DFT results

rock-salt magnesium oxide, Na-vacancy pair (Na_Mg–V_O), charge 0, spin 1/2, about C4v symmetry, nucleus: Mg with 5 O at 2.03 to 2.09 Å, with the most spin by r2SCAN on HSE06 geometries (remark: the isotropic part lacks core polarization) → isotropic ²⁵Mg hyperfine coupling a -15.1 MHz, axial ²⁵Mg hyperfine coupling b (A∥ = a + 2b) -1.84 MHz